Calculated properties

Formula & Space group & Theory & Polycrystalline shear modulus in the Voigt-Reuss-Hill approximation [GPa] & Hill Young's modulus E$_H$ [GPa] \\
\hline
Ag3Ga3Sn2 & Pmm2 & PET-OMAD-S (machine-learned potential) & 8.06 & 23.24 \\